Sb solute at the Σ9(221)[1-10] STGB in bcc Mo, 0.89 nm² per solute atom | RPBE (remark: only its sign in r2SCAN was checked against measurements) | Rice-Wang change in cleavage work per impurity atom (negative when embrittling), impurity left in place on cleavage -1.48 eV